Formula, Symmetry, System, Functional, Remark, Result
β-Si3N4(0001) with 6.0 NH2 and 6.0 NH per nm², -, "reaction Hf-N-H* + TaCl5 → Hf-N-TaCl4* + HCl (next cycle's ligand exchange; following N-H* + HfCl4 → N-HfCl3* + HCl and then N-HfCl3* + NH3 → N-HfCl2(NH2)* + HCl and then N-HfCl2(NH2)* + NH3 → N-HfCl(NH2)2* + HCl and then N-HfCl(NH2)2* + NH3 → N-Hf(NH2)3* + HCl; the grafted Hf is bonded to one N and two NH2 of the surface), 1.50 nm² cell", RPBE//r2SCAN+rVV10, "r2SCAN+rVV10 missed its lab check on barriers; a higher saddle may lie on the way; other bonds change too; the path ends above the lowest product, and the step's own rise may be far lower", "overall barrier (largest rise from any state to a later one, desorption included) 1.12 eV"
wurtzite AlN, P63mc, "Cr on Al's site, neutral, 3 unpaired electrons, averaged over directions", PBEsol (partly with r2SCAN force constants) + T-matrix and Boltzmann transport, "the same calculation in r2SCAN missed its lab check; leaves out scattering by the defect's spin or reorientation; from a small supercell, whose images affect the defect strongly; the force constants are rough; sensitive to a small gap between the defect's levels", threshold defect concentration (lowering the lattice thermal conductivity at 300 K by 10%) 2.9e+18 cm⁻³; threshold defect concentration (lowering the lattice thermal conductivity at 300 K by 50%) 5e+19 cm⁻³
argutite (germanium dioxide), -, "substitutional technetium on the germanium site, N↑ − N↓ equivalent to 2 μB at q = +1 and 3 μB at q = 0", HISS, -, mass-weighted displacement ΔQ between the charge states (+1/0) 1.11 amu^½ Å; largest displacement of an atom between the charge states (+1/0) 0.09 Å
Si dangling-bond defect of the N_2O≡Si type near the interface of Si4O5N2 on Si(001), -, "1.9 Å into the amorphous Si4O5N2 from interface 1, total charge 0, reaction: Si-Cl + H2O → Si-OH + HCl", HISS, "one path at one site in one model; more than one step, with one saddle converged; not checked against measurements", forward barrier 1.84 eV; reverse barrier 2.24 eV
reaction of Cu(acac)2 with SiH2I2 in the gas phase to give Cu(acac)I and SiH2IOC(CH3)(CHC(CH3)(O)), -, acac: acetylacetonate, transition-state theory with Eckart tunneling on r2SCAN-D4//ωB97X-D3(BJ), "not checked against measurements; part of the path wasn't followed, so the barrier may be higher", "log10 of the rate constant in cm³ molecule⁻¹ s⁻¹ (100 °C, high-pressure limit) -21.4; log10 of the rate constant in cm³ molecule⁻¹ s⁻¹ (200 °C, high-pressure limit) -20.3; log10 of the rate constant in cm³ molecule⁻¹ s⁻¹ (300 °C, high-pressure limit) -19.5; log10 of the rate constant in cm³ molecule⁻¹ s⁻¹ (400 °C, high-pressure limit) -19.0"
amorphous In-Ga-Zn-O (In:Ga:Zn = 2:1:3), -, "O atom (bonded to 1 In, 1 Ga and 2 Zn at 1.94 to 2.17 Å), defect-free quenched configuration #4", r2SCAN with semicore states, "such values missed their lab check; a learned potential made the glass; the sign means little, as η is near 1", quadrupole coupling C_Q of ¹⁷O 1.12 MHz
C substituting for Si at the coincidence interface of Si-terminated NiSi2(111) with N-terminated TiN(111), -, "one solute atom per 0.88 nm², matched at 7:12 surface cells, rotated by 10.9°, TiN strained by -2.8% and -2.8%", RPBE, "the same calculation in r2SCAN missed its lab check; an idealized interface, with no sites tried inside the TiN; the fracture surfaces are metastable; the conductor would break within itself first", Rice-Wang change in the work of separation per solute atom (negative if embrittling) (solute on the NiSi2 fracture surface) -1.10 eV
amorphous In-Ga-Zn oxide (In:Ga:Zn = 4:1:1), -, "In atom (bonded to 6 O; 3.60 Å from the defect) at an O vacancy (charge +2; the missing O was bonded to 4 In; nearest metals In at 2.2 Å, In at 2.5 Å, In at 2.5 Å, In at 2.6 Å and In at 3.1 Å)", r²SCAN, "such values missed their lab check, which had only other elements; a learned potential made the glass; the sign means little, as η is near 1", quadrupole coupling C_Q of ¹¹⁵In -141 MHz; field-gradient asymmetry η 0.91
MgZn3Se4, P-43m, "Sn on Mg's site, an ordered alloy", DD-RSH-CAM, -, zero phonon line (hole capture at charge +1) 1.88 eV; relaxation energy (hole capture at charge +1) 0.61 eV; mean phonon energy (hole capture at charge +1) 22 meV; lower bound on the Huang Rhys factor (hole capture at charge +1) 27.2; classical barrier to nonradiative capture (hole capture at charge +1) 0.66 eV; emission peak if radiative (hole capture at charge +1) 1.27 eV
wurtzite GaN, P63mc, "Mn on Ga's site next to a vacancy of Ga, charge 0, spin 5/2, about Cs symmetry, nucleus: N with 3 Ga at 1.92 to 1.93 Å, 3.86 Å from the atom with the most spin, mean of 2 alike", HSE, may be spin-contaminated, principal ¹⁴N hyperfine value (smallest in size) -0.24 MHz; principal ¹⁴N hyperfine value (middle in size) -0.33 MHz; principal ¹⁴N hyperfine value (largest in size) 22.5 MHz; core-polarization part of the isotropic ¹⁴N hyperfine coupling -7.75 MHz
InAl3P4, "P-43m, #215", "substitutional nickel on the indium site, alloy with an ordered atomic arrangement", HSE, this method missed its lab check, highest stable charge 0.00 e
interstitial H in amorphous In-Ga-Mg oxide (In:Ga:Mg = 1:1:1), -, "mean over samples, Fermi level at the conduction band minimum, against ½H2", HSE06 (relaxed in HSE06), "a learned potential made the glass; the activation energy is too high, to judge by measurements on In-Ga-Zn oxides", lowest formation energy plus long-range migration barrier (charge +1) 0.75 eV
aqueous equilibrium [MoOF(OH)3(H2O)]⁻ + HF ⇌ [MoOF2(OH)2]⁻ + 2 H2O, -, -, r2SCAN-D4/SMD//B3LYP-D4 with no outer waters, "not checked against measurements, and ωB97M-V/SMD's mean absolute error on binding constants is 9.3 log units", log10 of the equilibrium constant at 25 °C 10.0
interstitial O near the interface of SiO2 on the polar faces of GaN, -, "0.2 Å into the GaN from interface 1, the Ga face, (0001), of GaN against SiO2, bonded to 4 Ga at charge +2, bonded to 3 Ga at charge -2", r²SCAN, one site in one model; not converged with the cell's size; its depth differs with its charge; the same calculation in HSE06 missed its lab check, transition level above valence band of GaN (0/-1) 1.40 eV; transition level above valence band of GaN (-1/-2) 2.10 eV
reaction Ru(EtCp)2* → Ru(cyclo[C(CH2CH3)CCHCHCH])(EtCp)* + H* on Ru(10-15) precovered with 5.9 O per nm², -, simulation cell of 1.69 nm² in the surface plane, harmonic transition-state theory on r2SCAN+rVV10//rev-vdW-DF2, "the same calculation in rev-vdW-DF2 missed its lab check on clean surfaces' barriers; the layer rearranges into a higher form than its reference, and a lower one may exist; an adsorbate's ring lies on the surface, and has nearly left its metal; an adsorbed state may be short-lived; the search may have missed a lower arrangement of the layer; may be too fast, as any rise to the separated fragments isn't counted", log10 of the forward rate constant in s⁻¹ (200 °C) 5.5; log10 of the forward rate constant in s⁻¹ (300 °C) 6.9; log10 of the forward rate constant in s⁻¹ (400 °C) 7.9
"freestanding (0001)-oriented film of wurtzite ZnO (P63mc, 6 cation layers thick)", -, "2×2 lateral supercell (A = 36 Å²), F⁻ anions added on the positive polar face and H⁺ cations on the negative one, 3 per face", r2SCAN+rVV10, "not checked against measurements; unsure, as the film's gap is nearly or fully closed in r2SCAN+rVV10; includes the effect of the field from its faces' net charge; the bare film is only metastable", "energy change from the bare film (per pair of charges put on the faces, taking up HF, negative if favorable) -1.948 eV"